DFT (LDA) predicts that the (001) surface of Sc5Ga2N7 (space group C2/m) (13.7 Å film) has an IP of 4.04 eV. As measured, SnO2 (P42/mnm) has an ionisation energy of 8.6 eV. DFT-PBEsol gives a rutile stannic oxide(101) slab (space group P4<sub>2</sub>/mnm) (13.3 Å slab) an IP of 7.29 eV. r²SCAN+rVV10 gives the (010) surface of La4N2O3 (space group C2/m) (5.5 Å film) an IP of 2.94 eV. DFT-HSE06 gives the (100) surface of AlBAs2 (space group P-4m2) (16.4 Å film) an IP of 5.08 eV.